We ran PBEsol on V4GeSe8 (F-43m) and found that its electronic density of states near the Fermi level (within about 0.4 eV) is 0.528 states/eV per atom, its spin polarization near the Fermi level is -11.42 % and its largest on-site spin moment is 0.971 μ_B.
When the (0001) surface of Co2Pt3Ni (P-3m1) (12.9 Å film) is calculated with EAM (force field), the γ_surf is 2.60 J/m².
When rhombohedral Zr3NbS8 (R-3m, #166) is calculated with HSE06, the electronic density of states near the Fermi level (within about 0.4 eV) is 0.292 states/eV per atom.
When a (110) slab of monoclinic Sr4RhAg2 (C2/m, #12) (13.2 Å thin film) is calculated with HSE12, the electronic density of states near the Fermi level (within about 0.2 eV) is 0.524 states/eV per atom.
When orthorhombic ordered FrLiZn0.5Hg0.5Se2 (C222, #21) is calculated with PBEsol, the CBM effective mass is 0.14 mₑ.
When a titanium-on-tungsten substitution in epsilon-ditungsten carbide (1/18 substitution) is calculated with r²SCAN+rVV10, the electronic density of states near the Fermi level (within about 0.4 eV) is 0.492 states/eV per atom.
When the (110) surface of WO2 (Fm-3m) (3.5 Å film) is calculated with HSE06, the electronic density of states near the Fermi level (within about 0.2 eV) is 0.310 states/eV per atom.
We ran PET-OMAD-S (machine-learned potential) on tetragonal Pd8In (I4/mmm, #139) and found that its VRH shear modulus G is 46.21 GPa, its Hill Young's modulus EH is 127.8 GPa, its elastic constant C11 is 267.7 GPa, its elastic constant C12 is 114.7 GPa, its elastic constant C13 is 164.6 GPa and its elastic constant C33 is 213.2 GPa.
We ran AM05 on a (101) slab of tetragonal Sr3Mg2 (P4/mmm, #123) (12.3 Å thin film) and found that its γ_surf is 0.72 J/m².
We ran HLE17 on trigonal GeSb4STe6 (P-3m1, #164) and found that its calculated maximum gap around the Fermi energy is 0.472 eV and its calculated HOMO-LUMO energy gap ΔEHL is 0.472 eV.
We ran HSEsol+SOC on a (100) slab of orthorhombic Ni3Cu2Ga (Cmmm, #65) (5.5 Å thin film) (remark: doubtful: it includes the strain energy of another functional's geometry) and found that its γ_surf is 2.02 J/m².
We ran PBEsol on a (101) slab of tetragonal Sn4SbAs2 (I-42m, #121) (15.7 Å thin film) and found that its γ_surf is 0.50 J/m².
We ran HSE06 on trigonal Mg3RhAg2 (P-3m1, #164) and found that its calculated band-gap energy is 0.00 eV.
When monoclinic PtCo3Ni (Cm, #8) is calculated with PBEsol+DMFT, the largest persistent d-electron local moment in the paramagnet is 1.159 μ_B, the max. d-shell μ_inst is 1.753 μ_B and the mass enhancement m*/m is 2.728.
When a bismuth-on-tellurium substitution (next to 3 Pb and 3 Sn) in triclinic MgPb3Sn2Te6 (P-1, #2) (1/18 substitution) is calculated with r2SCAN, the energy of substitution is 1.33 eV.
When an indium-on-zinc substitution (site 3 of 6) in trigonal ordered Mg0.25Zn0.75S0.875Se0.125 (P3m1, #156) (1/18 substitution) is calculated with r2SCAN, the unit-cell parameter a is 3.894 Å, the c lattice constant is 25.68 Å, the average bond length at the dopant site (4 nearest neighbors) is 2.668 Å and the relative change in volume per atom is 1.731 %.